one-shot HSE06 on r²SCAN+rVV10 orbitals and geometries gives an isolated slab with 6 metal-atom layers built from bulk P42/nmc HfO₂ in the (110) orientation (indexed with a = 3.6 Å, b = 3.6 Å, c = 5.2 Å, slab cell relaxed in plane at fixed symmetry, per-area values normalized to the as-cut area, no adsorbates) (remark: not checked against measurements; keeps its phase only while its symmetry is held; the k-mesh can miss a band edge) an IP (average of both sides) of 8.51 eV, an EA (average of both surfaces) of 3.16 eV and a calculated band gap (counting any surface states) of 5.3 eV.
HSE06 on r²SCAN+rVV10 geometries predicts that a free-standing (001) film of 6 cation layers cut from monoclinic (P21/c) ZrO2 (with 3 H2O taken up on each face per 27 Å² cell) (remark: this method missed its lab check; some molecules are loosely bound and turn easily; sensitive to the arrangement of H; the k-mesh can miss a band edge) has an IE from the bulk valence band edge (higher-E_vac face) of 7.83 eV and a bulk-referenced ionization potential on the side with the lower vacuum level of 6.83 eV.
HSE06 on r²SCAN+rVV10 geometries gives a vacuum-separated Hf₀.₅Zr₀.₅O₂ (101) slab containing 6 cation planes and constructed from the non-centrosymmetric orthorhombic structure (space group Pca2_1) (polar direction c, Hf/Zr/Hf/Zr plane sequence, per 37 Å² cell the positive face gains 1 F⁻ and the negative face has as many O replaced with F) (remark: not checked against measurements; the k-mesh can miss a band edge) an ionization potential (IP) on the positive-polarization side of 7.86 eV, an IP (P⁻ surface) of 8.15 eV, an EA (positive polar face) of 2.69 eV, an E_vac − E_CBM at the negative polar face of 2.99 eV and a calculated band gap (counting any surface states) of 5.2 eV.
HSE06 on r²SCAN+rVV10 geometries predicts that a free-standing (100)-oriented anatase TiO₂ film (I41/amd, 3 cation layers thick) (unpassivated) (remark: this method missed its lab check; it may have no barrier to the lower form; only metastable; the k-mesh can miss a band edge) has an ionization energy from the bulk VBM averaged over both surfaces of 7.75 eV.
r²SCAN+rVV10 predicts that an unsupported w-GaN(0001) film (P6_3mc, 6 cation layers) (cell: 2×2, cell area: 35 Å², adsorbates per cell: 3 × (Cl⁻ on positive face + H⁺ on negative face)) (remark: the same calculation in HSE06 missed its lab check; sensitive to the arrangement of H; the k-mesh can miss a band edge) has an ionisation energy I from bulk Ev at the surface with positive bound charge of 7.97 eV and a bulk-referenced ionization potential of the negatively polarized surface of 4.27 eV.
r²SCAN+rVV10 gives a freestanding (001)-oriented rutile SnO₂ (P42/mnm) film 10 cation layers thick (unpassivated) (remark: the same calculation in HSE06 missed its lab check; the k-mesh can miss a band edge) an ionization energy from the bulk VBM averaged over both surfaces of 6.61 eV.
r²SCAN+rVV10 predicts that a vacuum-separated ZrO₂ (100) slab containing 6 cation planes and constructed from the non-centrosymmetric orthorhombic structure (space group Pca2_1) (polar axis c, 1×2 cell, bare, doped with 1 Ge for Zr per 51 Å² cell, dopants in the outermost cation layer) (remark: not checked against measurements; the k-mesh can miss a band edge) has an ionization energy (IE) on the side nearer the dopant atoms of 7.55 eV, an ionization energy I of the face farther from the dopants of 7.58 eV, a dopant-side electron affinity of 3.54 eV, an electron affinity of the far surface of 3.57 eV and a calculated band gap (counting any surface states) of 4.0 eV.
r²SCAN+rVV10 predicts that a freestanding AlN thin film with (100) surfaces and 4 cation layers derived from the Fm-3m rocksalt structure (unpassivated) (remark: not checked against measurements; the k-mesh can miss a band edge) has an IP (average of both sides) of 5.00 eV, an EA (average of both surfaces) of 1.22 eV and a calculated band gap (counting any surface states) of 3.8 eV.
one-shot HSE06 on r²SCAN+rVV10 orbitals and geometries predicts that a free-standing α-Al₂O₃(0001) slab (corundum, R3̄c) with 8 cation layers (orientation given for a 4.8 × 4.8 × 13.0 Å bulk cell, each surface carrying 1 adsorbed NH₃ per 20 Å²) (remark: this method missed its lab check; sensitive to the arrangement of H; the k-mesh can miss a band edge) has an ionization energy from the bulk VBM averaged over both surfaces of 3.66 eV.
r²SCAN+rVV10 gives a free-standing β-Ga₂O₃ (001) slab (C2/m phase) with 2 cation layers (clean slab, indexed to a 12.2 × 3.0 × 5.8 Å bulk cell) (remark: not checked against measurements; the film left that phase as it relaxed, and what it became depends on the search; the k-mesh can miss a band edge) an IP (average of both sides) of 7.09 eV, an EA (average of both surfaces) of 5.13 eV and a calculated band gap (counting any surface states) of 2.0 eV.
one-shot HSE06 on r²SCAN+rVV10 orbitals and geometries gives a free-standing (001) film of 6 cation layers cut from polar orthorhombic (Pca21) Hf0.5Zr0.5O2 (polar axis c, Hf and Zr in alternate planes, 1×2 cell, with 2 × (OH⁻ added on the positive face and H⁺ added on the negative face), doped with 2 Y for Hf and 1 O vacancy per 53 Å² cell, dopants in the outermost cation layer at the polarization's positive face) (remark: not checked against measurements; includes a lasting rearrangement of the host; sensitive to the arrangement of H; the k-mesh can miss a band edge) an ionization potential (IP) on the positive-polarization side of 7.38 eV, an IP (P⁻ surface) of 6.30 eV, an EA (positive polar face) of 2.41 eV, an E_vac − E_CBM at the negative polar face of 1.32 eV and a calculated band gap (counting any surface states) of 5.0 eV.